Computed values

When the (100) surface of HfZrN2O (I4mm) (8.0 Å film) is calculated with LDA, the electron affinity is 2.8 eV. When a neutral Ba self-interstitial in Ba$_{3}$VO$_{5}$ (I4/mcm, #140) (36-atom simulation cell) is calculated with HSE06, the calculated largest eigenvalue gap in the neighborhood of the Fermi level is 1.819 eV, the calculated occupied-unoccupied gap is 1.819 eV, the cell spin magnetic moment is 6 Bohr magnetons and the maximum spin magnetic moment on a single atom is 1.459 Bohr magnetons. We ran r²SCAN+D3(BJ) on a sheet of HfSeTe (Pm) (1 layer) and found that its density of electronic states g(E) within roughly 0.2 eV on either side of the Fermi level is 0.099 states/eV per atom. When Ba$_{2}$TaNbO$_{6}$ (Fm$\bar{3}$m, #225) is calculated with LDA, the mean atomic volume is 13 A^3/atom.